Compound; Space group; System; Method; Remark; Result
Ti₂AuB₂; Cmmm, #65; -; HSE06; -; density of states within about 0.2 eV of the Fermi level 0.257 states/eV per atom
Ba2HfS4; I4/mmm; -2.25% biaxial strain in the (001) plane; r2SCAN; doubtful; "mean electronic relative permittivity 6.298; long-wavelength refractive index (mean over directions) 2.510"
Fr₂NaGaClF₅; I4mm, #107; -; r2SCAN; -; "mean electronic relative permittivity 2.411; long-wavelength refractive index (mean over directions) 1.553; birefringence (extraordinary less ordinary index) -0.013"
LaHfNi₂Ge₂; P-3m1, #164; at the lattice parameters of LaTiNi₂Ge₂; PBEsol; -; resistivity times mean free path, ρλ (along c) 14.21 10⁻¹⁶ Ω m²
Ti₄CN₃; Cmmm, #65; -; PBEsol; -; volume 9.4 Å³ per atom
YAgSn; F-43m, #216; -; HSE06; -; "Poisson's ratio (Hill average) 0.281; longitudinal speed of sound in a polycrystal 4.258 km/s; transverse speed of sound in a polycrystal 2.348 km/s; elastic Debye temperature 265.7 K"
HfCuSiP; P4/nmm, #129; -; r2SCAN; -; "density 8.394 g/cm³; mean distance to the nearest neighbour 2.505 Å; lattice constant a 3.551 Å; lattice constant c 9.445 Å; mean distance from the Hf site to its 12 nearest neighbours 2.867 Å"
WVGe2Si2; Cm; -; WC; -; theoretical band gap 0.00 eV